Simulation summary

crystal  system  functional  remark  interlayer shear mode (SM) frequency for rigid layers [cm⁻¹]  interlayer breathing mode of rigid layers [cm⁻¹]
a parallel bilayer of GeI2 in AbC AbC stacking  sites lettered from the bottom, anions in capitals  optB86b-vdW  not checked against measurements  12.9  24.5